Simulation summary

[DD-PBE0 on HSE06 geometries] diamond cubic Si, (Au_Si–Al_Si) defect complex, charge -1, spin 1/2, about Cs symmetry, nucleus: Si with 3 Si at 2.32 to 2.36 Å and 1 Au at 2.36 Å, 4.11 Å from the atom with the most spin: spin density integrated over the atom's Voronoi cell = 0.008 electrons